DFT results

interstitial carbon near the interfaces of SiO2 with the two polar faces of 4H-SiC (model 3), 4.8 Å into the amorphous SiO2 from interface 1, the Si face, (0001), of 4H-SiC against SiO2, bonded to 1 O + 1 Si at charge +2, bonded to 1 O + 2 Si at charge -2 by TASK (remark: one site in one model; one charge is only metastable; includes a wider rearrangement of the stack; the defect moves or rebonds away from this site; its depth differs with its charge; the same calculation in HSE06 missed its lab check) -> transition level above valence band of 4H-SiC (+2/0) -0.30 eV, transition level above valence band of 4H-SiC (+1/0) -0.89 eV, transition level above valence band of 4H-SiC (0/-1) 3.80 eV